Simulation summary

r2SCAN meta-GGA predicts that As substituting for N in MgNi2AuN (P4/mmm) (25% As) has a DOS within ~0.4 eV of EF of 0.503 states/eV per atom.
LAK predicts that Ag4 Al8 Ca1 Si1 (P4mm) has a DOS within ~0.4 eV of EF of 0.259 states/eV per atom.